Calculated properties

[HSE06, as a correction to r2SCAN] Rb2AgLuF6 [I4/m], (001) surface (remark: about 1.6 eV more on a face of like energy): E_vac − EC (HSE06) = 0.64 eV, HSE06 ionization potential of the most stable surface = 5.57 eV
[HSE06, as a correction to r2SCAN] LaLuO₃ (lanthanum lutetium oxide) [Pnma], (1 0 0) facet: E_vac − EC (HSE06) = 0.11 eV, E_vac − E_VBM (HSE06) = 6.48 eV
[HSE06, as a correction to r2SCAN] ordered Hf₀.₅Zr₀.₅O₂ [P2₁/c], (1 1 -1) facet: E_vac − EC (HSE06) = 3.00 eV, E_vac − E_VBM (HSE06) = 8.42 eV
[HSE06, as a correction to r2SCAN] Y₇LaO₁₂ [C2/c], (0 1 1) facet: E_vac − EC (HSE06) = 1.07 eV, E_vac − E_VBM (HSE06) = 6.67 eV
[HSE06, as a correction to r2SCAN] ordered Hf₀.₅Ti₀.₅O₂ [P2₁2₁2], (1 1 1) facet (remark: about 0.6 eV more on a face of like energy): E_vac − EC (HSE06) = 4.08 eV, E_vac − E_VBM (HSE06) = 8.46 eV
[HSE06, as a correction to r2SCAN] BiPb₂NaO₆ [R3], (10-10) facet: E_vac − EC (HSE06) = 4.81 eV, HSE06 ionization potential of the most stable surface = 6.39 eV